Simulation summary

Task: estimate the MACE-MPA-0 (machine-learned potential) result for a CdO(110) slab (space group Fm-3m) (6.6 Å thick layer).
Answer: γ_surf 1.08 J m-2
When CdO (Fm-3m) is measured, the mean surface energy is 0.5 J/m² (rough surface enthalpy from heat of dissolution of powder, heat of solution calorimetry).

Q: What does r²SCAN give for the (11-20) surface of NaSbTe2 (space group P3m1) (13.0 Å film) (remark: doubtful: it includes the strain energy of another functional's geometry)?
A: The γ_surf is 0.06 J m-2.